clean (110) facet of Mo, reaction MoCl5 → MoCl4* + Cl* at a full inhibitor layer of hexanethiol (bound by HexSH → C6H13S* + ½ H2; 5.9 per nm²), lateral cell area: 1.54 nm² by rev-vdW-DF2//r²SCAN+rVV10 (remark: not checked against measurements; its electronic state is in doubt; the inhibitors move aside, over an unknown barrier) => reaction energy from the separated reactants to the adsorbed products -0.80 eV
amorphous SiO2 with 4.1 OH/nm², reaction C10H23Si* + H2 → C10H24Si + H* at a full inhibitor layer of (dimethylamino)dimethyl(octyl)silane (bound by SiMe2(nOct)(NMe2) + H* → SiC10H23* + C2H7N; 2.8 per nm²), lateral cell area: 1.45 nm² by r²SCAN+rVV10 (remark: this method missed its lab check on layers' densities and losses; one patch of a glass that a learned potential made; the reference surface relaxed to a lower form; the slab has a lower form) => reaction energy from the separated reactants to the adsorbed products 0.95 eV, energy of the separated products relative to the separated reactants 1.95 eV, E_des of the gaseous product 1.00 eV
clean (110) facet of W, reaction MoO2Br2 → MoO2Br* + Br* at a full inhibitor layer of butanethiol (bound by BuSH → C4H9S* + ½ H2; 6.1 per nm²), lateral cell area: 1.48 nm² by rev-vdW-DF2//r²SCAN+rVV10 (remark: not checked against measurements; the inhibitors move aside, over an unknown barrier) => reaction energy from the separated reactants to the adsorbed products -0.41 eV
clean (111) facet of Cu, reaction [C6H6N]* + Ta(NtBu)(NMe2)3 → NMe2* + [C6H6N]Ta(NtBu)(NMe2)2 (Ta(NtBu)(NMe2)3 = (tert-butylimido)tris(dimethylamido)tantalum) at a full inhibitor layer of aniline (bound by aniline → C6H6N* + ½ H2; 5.4 per nm²), lateral cell area: 1.48 nm² by r²SCAN+rVV10 (remark: not checked against measurements; a surface atom is drawn up, over an unknown barrier) => reaction energy from the separated reactants to the adsorbed products 0.94 eV, energy of the separated products relative to the separated reactants 2.22 eV
TiN(100) (clean surface), reaction [C2H3O2]* + Ru(cymene)(chd) → [C2H3O2]Ru(cymene)* + chd (Ru(cymene)(chd) = (1,3-cyclohexadiene)(p-cymene)ruthenium) at a full inhibitor layer of acetic acid (bound by AcOH → C2H3O2* + ½ H2; 5.6 per nm²), less one molecule per cell,, lateral cell area: 1.78 nm² by r²SCAN+rVV10 (remark: not checked against measurements; a spectator ligand has slipped on or left its metal) => energy of the separated products relative to the separated reactants 2.36 eV
amorphous HfO2 with 6.7 OH/nm², reaction [C6H5O3P]H* + Hf(NMe2)4 → [C6H5O3P]Hf(NMe2)3* + HNMe2 (Hf(NMe2)4 = tetrakis(dimethylamido)hafnium) at a full inhibitor layer of phenylphosphonic acid (bound by PhPO3H2 + OH* → PC6H5O3* + H* + H2O; 3.3 per nm²), lateral cell area: 1.19 nm² by HSE06-D3(BJ)//r²SCAN+rVV10 (remark: not checked against measurements; one patch of a glass that a learned potential made) => reaction energy from the separated reactants to the adsorbed products -0.68 eV
clean (0001) facet of Ru, reaction RuO4 → RuO3* + O* at a full inhibitor layer of 1-hexyne (bound by BuCCH → C6H9* + ½ H2; 6.3 per nm²), less one molecule per cell,, lateral cell area: 1.57 nm² by optB88-vdW//r²SCAN+rVV10 (remark: not checked against measurements; the inhibitors move aside, over an unknown barrier) => reaction energy from the separated reactants to the adsorbed products -2.04 eV
Si(110):H with one Si–H bond per top-layer atom, reaction Si-H* + Hf(MeCp)2Me(OMe) → Si-Me* + HfH(MeCp)2(OMe) (Hf(MeCp)2Me(OMe) = methoxo(methyl)bis(methylcyclopentadienyl)hafnium), lateral cell area: 1.25 nm² by HSE06-D3(BJ)//r²SCAN+rVV10 (remark: not checked against measurements) => reaction energy from the separated reactants to the adsorbed products -1.12 eV, energy of the separated products relative to the separated reactants -0.27 eV, E_des of the gaseous product 0.85 eV
amorphous WO3 with 4.1 × 10¹⁴ OH/cm² (model of W native oxide), reaction Mo(PhEt)2 → Mo(PhEt)* + PhEt (Mo(PhEt)2 = bis(ethylbenzene)molybdenum), lateral cell area: 1.46 nm² by optB88-vdW//r²SCAN+rVV10 (remark: not checked against measurements; one patch of a glass that a learned potential made) => energy of the separated products relative to the separated reactants -0.63 eV
amorphous Si3N4 with 4.3 NH2 and 4.3 NH per nm², reaction [C2H5S2]* + Ru(tmm)(CO)3 → [C2H5S2]Ru(tmm)(CO)2* + CO (Ru(tmm)(CO)3 = tricarbonyl(trimethylenemethane)ruthenium) at a full inhibitor layer of 1,2-ethanedithiol (bound by ethanedithiol + NH2* → C2H5S2* + NH3; 3.4 per nm²), 1.16 nm² cell by rev-vdW-DF2//r²SCAN+rVV10 (remark: not checked against measurements; its edge-sharing tetrahedra may be unusually reactive; one patch of a glass that a learned potential made; the reference layer relaxed to a lower form; the slab has a lower form) => reaction energy from the separated reactants to the adsorbed products 0.24 eV, energy of the separated products relative to the separated reactants 0.45 eV
hydroxylated m-ZrO2(-111) slab carrying 4.5 bridging OH per nm², reaction Ru(tmm)(CO)3 → Ru(tmm)(CO)2* + CO (Ru(tmm)(CO)3 = tricarbonyl(trimethylenemethane)ruthenium) at a full inhibitor layer of ethanol (bound by EtOH + OH* → C2H5O* + H2O; 4.5 per nm²), less one molecule per cell,, lateral cell area: 1.33 nm² by HSE06-D3(BJ)//r²SCAN+rVV10 (remark: not checked against measurements; a spectator ligand has slipped on or left its metal) => energy of the separated products relative to the separated reactants 1.43 eV
amorphous MoO3 with 4.1 OH per nm² (a model of molybdenum's native oxide), carrying the product of Mo(MeCp)(CO)2(NO) → Mo(MeCp)(CO)(NO)* + CO, reaction Mo(MeCp)(CO)(NO)* + H2 → MoH(CO)(NO)* + MeCpH, 1.46 nm² cell by rev-vdW-DF2//r²SCAN+rVV10 (remark: not checked against measurements; one patch of a glass that a learned potential made; the precursor's own reaction is doubtful) => reaction energy from the separated reactants to the adsorbed products 0.59 eV
bare TaN(100), cubic phase, distorted, reaction MoO2Cl2 → MoOCl2* + O* at a full inhibitor layer of aniline (bound by aniline → C6H6N* + ½ H2; 3.9 per nm²), lateral cell area: 1.54 nm² by r²SCAN+rVV10 (remark: not checked against measurements; its electronic state is in doubt; other bonds change too; the ideal slab's distortion is peculiar to this cell) => reaction energy from the separated reactants to the adsorbed products -3.58 eV
hydroxylated rutile SnO2 (110) slab with 4.7 terminal OH/nm² and 4.7 bridging OH/nm², reaction O-H* + HfCp(NMe2)3 → O-Hf(NMe2)3* + CpH (with further changes of bonds; HfCp(NMe2)3 = (cyclopentadienyl)tris(dimethylamido)hafnium), lateral cell area: 1.29 nm² by optB88-vdW//r²SCAN+rVV10 (remark: not checked against measurements; sensitive to the slab's thickness; the gaseous product is hardly bound there) => reaction energy from the separated reactants to the adsorbed products -0.21 eV
bare Co(0001), reaction C4H7O* + H2 → butanal + H* at a full inhibitor layer of butanal (bound by butanal → C4H7O* + ½ H2; 6.1 per nm²), 1.47 nm² cell by rev-vdW-DF2//r²SCAN+rVV10 (remark: r2SCAN+rVV10 missed its lab check on layers' densities and losses; the reference surface relaxed to a lower form; the surface rearranged as it relaxed) => energy of the separated products relative to the separated reactants 0.03 eV, ΔEr for non-interacting reactants going to non-interacting products, with the surface annealed -0.01 eV
Si0.5Ge0.5(100), with OH on each dimer's Si and H on its Ge, on alternate sides of the row, reaction O-H* + MoCl5 → O-MoCl4* + HCl at a full inhibitor layer of (dimethylamino)trimethylsilane (bound by SiMe3(NMe2) + H* → SiC3H9* + C2H7N; 3.3 per nm²), less one molecule per cell,, 1.22 nm² cell by r²SCAN+rVV10 (remark: not checked against measurements; one random arrangement of the alloy) => reaction energy from the separated reactants to the adsorbed products -0.94 eV, energy of the separated products relative to the separated reactants -0.77 eV